| compound | symmetry | system | expt. | theory | result |
|---|---|---|---|---|---|
| layered LiRhO2 | - | - | - | GW (G0W0 from PBEsol) | calculated smallest direct gap 2.598 eV |
| wurtzite GaN | P6_3mc | - | bulk modulus = 188 GPa (hexagonal) | PBEsol | bulk modulus 190 GPa |
| rhombohedral K4ZnAs2 (potassium zinc arsenide) | R-3m | - | - | PBE+D3 | formation energy -0.49 eV per atom |
| tetragonal intermetallic Ti2CuAl | I4/mmm | - | - | r²SCAN | density of states within about 0.2 eV of the Fermi level 1.091 states/eV per atom; mean Fermi velocity 3.227 10⁵ m/s; Drude plasma energy (mean over directions) 4.989 eV; Drude plasma energy (in the basal plane) 5.276 eV; Drude plasma energy (along c) 4.359 eV; resistivity times mean free path, ρλ (mean over directions) 7.624 10⁻¹⁶ Ω m² |
| half-Heusler HfNiSn | F-43m | - | thermal conductivity = 7 W/(m K) (half-Heusler, MgAgAs type, 298 K) | PBEsol | lowest optical phonon at the zone centre (negative if imaginary) 173.1 cm⁻¹; mean lattice thermal conductivity at 300 K 18.56 W/(m K); mean lattice thermal conductivity at 300 K with a single isotope of each element 19.30 W/(m K) |
| zinc-blende InP | - | under 2 GPa | InP (zincblende, F-43m) at ambient pressure: hole mass = 0.6 m_e | PBEsol | hole mass (harmonic mean over directions) 0.131 m_e |
| GaAlAs2 | P3m1 | +1.2% uniaxial strain along [0001] | - | revTPSS | calculated band gap 0.89 eV |
| trigonal TaVN (tantalum vanadium nitride) | P3m1 | - | - | PET-OMat-S (machine-learned potential) | shear modulus (Hill average) 94.97 GPa; Young's modulus (Hill average) 251.1 GPa; elastic constant C11 395.0 GPa; elastic constant C12 140.3 GPa; elastic constant C13 163.7 GPa; elastic constant C33 393.9 GPa |
| hexagonal HfTa3B8 (hafnium tantalum boride) | P6/mmm | - | - | PET-OMAD-S (machine-learned potential) | volume 9.2 Å³ per atom |
| rhombohedral ordered Sc0.5Ga0.5N | R-3m | - | - | PBEsol | shear modulus (Hill average) 105.9 GPa; Young's modulus (Hill average) 273.7 GPa; elastic constant C11 429.7 GPa; elastic constant C12 137.3 GPa; elastic constant C13 103.2 GPa |
| tetragonal Ca2SO | P4/mmm | - | - | PET-OMAD-S (machine-learned potential) | volume 18.4 Å³ per atom |
| hexagonal intermetallic ScAuGa | P6_3mc | - | - | PET-OMat-S (machine-learned potential) | lowest optical phonon at the zone centre (negative if imaginary) 65.95 cm⁻¹ |